Calculated properties

Compound & Symmetry & Case & Functional & Remark & Result \\
\hline
ordered In$_{0.5}$Al$_{0.5}$P$_{0.875}$As$_{0.125}$ & Pm & neutral Al-site vacancy (site 4 of 4), 32-atom cell, chemical potentials of the pure elements & GGA-PBEsol & - & E$_{f}$ 4.35 eV \\
Sc$_{4}$IrZn$_{3}$ & P4/mmm & - & r²SCAN & - & average DOS within approximately ±0.4 eV of the Fermi level 0.570 states/eV per atom \\
pyrochlore Ca$_{2}$Sb$_{2}$O$_{7}$ & - & neutral Ca antisite on the Sb site, 44-atom cell, chemical potentials of the pure elements & GGA-PBEsol & - & E$_{f}$ 1.94 eV \\
GdCuGa$_{3}$ & I4mm & (100) surface plane, 4.1 Å thick film & GGA-PBEsol & - & mean NN distance 2.573 Å; slab thickness between the outermost nuclei 2.264 Å; shortest interatomic distance 2.461 Å \\
Sc$_{4}$AsTe$_{3}$ & Cmmm & Si on the As site, substituted fraction x = 1/4 & r²SCAN & - & average DOS within approximately ±0.4 eV of the Fermi level 0.546 states/eV per atom \\
HgIn$_{4}$P$_{4}$S & R3m & Se on the S site, substituted fraction x = 1/4 & GGA-PBEsol & - & energy of substitution 0.08 eV \\
Sr$_{4}$Sb$_{2}$N & - & (100)-oriented film, approximately 10 Å thick, indexed in the ordered unit cell, with P on the outermost Sb sites & HSE & - & work function φ 3.31 eV \\
Zr$_{6}$Ru$_{2}$LiZn$_{3}$ & I4mm & - & PET-OMAD-S (machine-learned potential) & - & polycrystalline transverse sound velocity 2.358 km s⁻¹; elastic-constant Debye temperature T$_{D}$ 303.4 K \\
GaAlSe$_{3}$ & - & 2D form & rev-vdW-DF2 & - & ionisation energy 6.27 eV \\
MgGeSb2 & I-42d & - & PET-OMat-S+D3(BJ) (machine-learned potential) & - & enthalpy of formation 0.01 eV per atom \\
SrMgZnCuSi$_{2}$ & C2/m & - & AM05 & doubtful: it includes the strain energy of another functional's geometry & SrMgZn$_{2}$Si$_{2}$–SrMgCu$_{2}$Si$_{2}$ mixing energy (P$\bar{3}$m1 endmembers as reference) -4.103 meV per atom \\
CaAuGa & C2/m & (110) surface plane, 7.8 Å thick film & r²SCAN+SOC & doubtful: it includes the strain energy of another functional's geometry & specific surface energy 1.23 J/m2 \\
Pb$_{2}$CdSeTe$_{2}$ & P3m1 & (11$\bar{2}$0) surface plane, 6.6 Å thick film & HSE & - & theoretical direct gap E$_{g}$,dir 1.356 eV \\
Rb2MnCu2Te4 & C2/m & (001) surface, 9.6 Å film & HSE & - & theoretical band gap 0.00 eV \\
Heusler TiCo2Al & Fm-3m & (110) surface, 4.1 Å film & r²SCAN & doubtful & mean NN distance 2.364 Å; slab thickness between the outermost nuclei 2.122 Å; shortest interatomic distance 2.334 Å \\
K$_{4}$InBr$_{5}$ & I4/m & (001) surface plane, 6.5 Å thick film & MACE-MPA-0 (machine-learned potential) & - & specific surface energy 0.09 J/m2 \\